Computed values

compound & space group & system & method & remark & result \\
\hline
Mg2Zn3 & R-3m & - & PET-OMat-S (machine-learned potential) & without LO-TO splitting & highest optical phonon frequency at Γ 226 1/cm \\
RuZn2 & #123 & - & HSE & - & isotropic shear modulus μ (Hill approximation) 50.78 GPa; Hill Young's modulus EH 133.3 GPa; second-order elastic constant C11 226.8 GPa; second-order elastic constant C12 10.72 GPa; second-order elastic constant C13 87.96 GPa; second-order elastic constant C33 273.2 GPa \\
InGa5Sb5As & P3m1 & - & r²SCAN & - & frequency of the lowest Γ-point optical mode (negative values denote imaginary frequencies) 28.69 1/cm; Tr(κL)/3 at 300 K 12.26 W/m-K; lattice thermal conductivity κ⊥ (normal to c) at 300 K 14.26 W/m-K; average κL at 300 K (isotopically pure) 12.43 W/m-K \\
TlCdFBr2 & #11 & - & TASK & doubtful & directionally averaged hole effective mass (harmonic mean) 1.446 m_e \\
TiHg & #129 & - & HSE & - & frequency of the lowest Γ-point optical mode (negative values denote imaginary frequencies) 37.49 1/cm \\
FeGa2Si & P63/mmc & -3.6% biaxial strain in the (0001) plane, other dimensions held & r²SCAN+rVV10+SOC & - & DOS near EF (about ±0.2 eV) 0.340 states/eV per atom; strain energy Es 51.86 meV/atom; half-trace of the in-plane stress tensor (compression negative) -19.11 GPa \\
HgGa4P4Te & R3m & - & r²SCAN & - & V/N 22.6 Å^3/atom \\
Ca2GaIO6 & R3 & - & HSE & - & calculated direct band gap 4.688 eV \\
Pd4Al3 & #71 & - & HSE & - & frequency of the lowest Γ-point optical mode (negative values denote imaginary frequencies) 51.85 1/cm \\
Ag2ZnSiSTe3 & Cm & - & PET-OMAD-S (machine-learned potential) & - & V/N 26.7 Å^3/atom \\
NaBr3 & #2 & - & HSE & doubtful: two programs disagree under PBEsol & cell length b 7.420 Å \\
Zn7P & Fm-3m & - & GGA-PBEsol & without LO-TO splitting & highest optical phonon frequency at Γ 194 1/cm \\